r2SCAN+rVV10 with HSE06 band edges gives Te_i in ordered Hg0.125Cd0.875Te in F-43m a (2+/+) defect level above the top of the valence band of 0.19 eV, a (2+/+) defect level below the bottom of the conduction band of 1.08 eV, a (+/0) defect level above the top of the valence band of 0.31 eV and a (+/0) defect level below the bottom of the conduction band of 0.97 eV.
r2SCAN+rVV10 with HSE06 band edges gives W_i in zinc telluride (ZnTe) in F-43m (optimal growth conditions for forming the defect) an E_f(q = +3, EF = E_VBM) of 3.38 eV, an E_f(q = +2, EF = E_VBM) of 3.60 eV, an E_f(q = +1, EF = E_VBM) of 4.38 eV, an E_f(q = 0, EF = E_VBM) of 5.72 eV, an E_f(q = -1, EF = E_VBM) of 8.32 eV and an E_f(q = -2, EF = E_VBM) of 10.64 eV.